Calculated properties

DD-r2SCAN predicts that In on Hf's site next to Nb on Hf's site in monoclinic HfO2 (space group P21/c) (net spin 1 μB at charge +1 and 0 μB at charge 0) (remark: the host also self-traps holes; from an extrapolated curve; such barriers missed their lab check, and real ones can be far lower) has a classical capture barrier from the configuration-coordinate curves (hole capture at charge 0) of 0.02 eV and a Marcus capture barrier (hole capture at charge 0) of 0.03 eV. PBE0-D3(BJ)//ωB97X-D3(BJ) gives electron ionization of gaseous Fe(CO)4(N2) with neutral loss of Fe(CO)3(N2) to leave CO⁺ and 2 free electrons (remark: the double hybrid and the other functionals disagree) a thermochemical threshold energy at 0 K of 15.22 eV. r2SCAN on HSE06 geometries predicts that Ta_i in 4H-silicon carbide (4H polytype, charge +2, spin 1/2, about Cs symmetry, nucleus: Ta with 6 C at 2.03 to 2.50 Å and 5 Si at 2.26 to 2.51 Å, part of the defect and with the most spin) (remark: transition-metal guests' couplings missed their lab check; the orbital term is left out, and may be large; the isotropic part lacks core polarization; in a test radical the isotropic part was over 25% off the all-electron value) has an axial ¹⁸¹Ta hyperfine coupling b (A∥ = a + 2b) of -28.8 MHz. DFT (r2SCAN) gives F on O's site in amorphous Ga-Zn oxide (Ga:Zn = 2:1) (mean over sites) (remark: a learned potential made the glass; not checked against measurements) a Fermi level, counted upwards from the conduction band minimum, at which the ion takes two electrons and parts into a neutral O vacancy and a distant ion (charge +1) of 0.37 eV. PBEsol on HSE06 geometries gives a nearest-neighbor Be_C–Si_C pair in cubic diamond (carbon) (charge -1, spin 1/2, about C3v symmetry) a net spin on all the Be atoms of 0.22 electrons, a net spin on all the C atoms of 0.52 electrons and a net spin on all the Si atoms of 0.26 electrons. r2SCAN+rVV10 predicts that osmium-doped 2H-MoS2 (P63/mmc) at a doping level of 7.7×10²⁰ atoms/cm³ (4.17% Mo-site substitution) (bulk layered crystal, periodic array of neutral dopants, at the undoped r2SCAN+rVV10 lattice, site symmetry mm2) (remark: not checked against measurements) has a mean nearest-neighbor distance of Os of 2.379 Å, a shortest nearest-neighbor distance of Os of 2.322 Å, a longest nearest-neighbor distance of Os of 2.407 Å, a displacement of Os from the lattice site of 0.27 Å, a mean nearest-neighbor distance of the replaced atom in the undoped host of 2.405 Å and a mean linear lattice strain if the cell were freed of 0.033 %. r2SCAN on r2SCAN+rVV10 geometries gives a V atom (in C6H18N3V; bonded to 3 N, and to O of the surface) of the adsorbed product of the step O-H* + V(NMe2)4 → O-V(NMe2)3* + HNMe2 on α-cristobalite SiO2(101) slab with single (Q3) silanols at a coverage of 4.9 nm⁻² (coverage 0.61 per nm²) (remark: the product may have lower forms) a Bader charge of V (ground state) of 1.90 e, a Bader charge of V (with the core hole, counting its charge) of 1.65 e, a local spin moment of V (ground state) of 1.07 μB, a local spin moment of V (with the core hole) of 1.79 μB and an adsorbate's gain of Bader electrons with the core hole (which overstates the charge transfer) of 0.21. harmonic transition-state theory on optB88-vdW//rev-vdW-DF2 predicts that CHNH2* → CNH2* + H* on the Al-terminated NiAl(100) surface (remark: the same calculation in rev-vdW-DF2 missed its lab check on barriers) has a log10 of the forward rate constant in s⁻¹ (200 °C) of 0.6, a log10 of the forward rate constant in s⁻¹ (300 °C) of 3.0, a log10 of the forward rate constant in s⁻¹ (400 °C) of 4.7 and a log10 of the backward rate constant in s⁻¹ (300 °C, per site at unit coverages) of 6.6. G0W0@ωB97X-D3(BJ)//ωB97X-D3(BJ) predicts that gaseous BH2(NMe3) (name: dihydrido(trimethylamine)boron) (remark: not checked against measurements) has a binding energy of occupied level 13 (counted from the highest, with levels of like energy grouped) of 21.2 eV, a binding energy of occupied level 14 (counted from the highest, with levels of like energy grouped) of 23.9 eV and a binding energy of occupied level 15 (counted from the highest, with levels of like energy grouped) of 30.2 eV. r2SCAN + T-matrix and Boltzmann transport predicts that Si_N in gallium nitride (neutral, 1 unpaired electron, 1e20 defects/cm³, averaged over directions) (remark: this method missed its lab check; leaves out scattering by the defect's spin or reorientation; the change in the bonds probably reaches beyond the atoms calculated) has a reduction of the lattice thermal conductivity at 300 K of 68 % and an added thermal resistivity at 300 K of 8.7 m K/kW. harmonic transition-state theory on optB88-vdW//rev-vdW-DF2 predicts that the elementary step Ru(CH2CHCH2)2* + * → Ru(CH2CHCH2)(CH2CCH2)* + H* on Ru(0001) (remark: the same calculation in rev-vdW-DF2 missed its lab check on barriers) has a log10 of the forward rate constant in s⁻¹ (200 °C) of 9.1, a log10 of the forward rate constant in s⁻¹ (300 °C) of 9.8, a log10 of the forward rate constant in s⁻¹ (400 °C) of 10.3 and a log10 of the backward rate constant in s⁻¹ (300 °C, per site at unit coverages) of 6.0. rev-vdW-DF2 gives the band of the rock of CH3 bonded to Al (the lower in wavenumber of 2 such; one mode per cell) at the reacting site after the step AlMe3 → AlMe2* + Me* on bare Mo(110) surface (1.1 nm² cell) (remark: not checked against measurements; the product may have lower forms) an infrared intensity (per cell, field normal to the surface) of 0.1 km/mol. DFT (r2SCAN) predicts that a nearest-neighbor Ga_In–Va_In pair in bixbyite indium oxide (on the In site with 6 O neighbours at a mean 2.19 Å and the In site with 6 O neighbours at a mean 2.19 Å, net spin 2 μB at charge +1 and 1 μB at charge 0) (remark: the same atoms are lower as another defect; the host also self-traps holes; such barriers missed their lab check, and real ones can be far lower) has a classical capture barrier from the configuration-coordinate curves (hole capture at charge 0) of 0.01 eV and a Marcus capture barrier (hole capture at charge 0) of 0.01 eV. HSE06-D3(BJ)//r2SCAN+rVV10 with a ωB97M-V cluster correction gives the etch step (*Ge)GeF3 + HF(g) + H2O(g) → *GeH + GeF4(g) + H2O(g) (HF breaking the last Ge-Ge back bond, with H2O as the proton's relay; once the site has reacted with 2 HF) on (111)-oriented germanium in which every top surface atom carries one H atom (1.25 nm² cell) (remark: not checked against measurements) a co-adsorption energy of both molecules before reaction (negative if bound) of -0.89 eV. DFT (r2SCAN) predicts that RuAl (CsCl prototype), Σ3 (111)[1-10] symmetric tilt grain boundary, Zn on Ru site (one solute atom per 0.62 nm²) (remark: not checked against measurements; a lower, rearranged form isn't counted; the fracture surfaces are metastable) has a Rice-Wang change in the work of separation per solute atom (negative if embrittling) (solute at its most stable site on either fracture surface) of -1.64 eV, a change in the work of separation per area (solute at its most stable site on either fracture surface) of -0.43 J/m² and a free-surface segregation energy from a substitutional site in bulk RuAl (negative if bound) (solute at its most stable site on either fracture surface) of -1.72 eV. LAK on r2SCAN geometries gives an O atom (bonded to 4 In; 3.40 Å from the defect) at interstitial H (charge +1; as a hydroxyl; nearest metals Ga at 2.7 Å, In at 2.7 Å, In at 2.8 Å, In at 2.9 Å and In at 3.0 Å) in amorphous In-Ga-Zn-O (In:Ga:Zn = 4:1:1) (remark: such values missed their lab check; a learned potential made the glass; includes a lasting rearrangement of the glass) a quadrupole coupling C_Q of ¹⁷O of 2.77 MHz.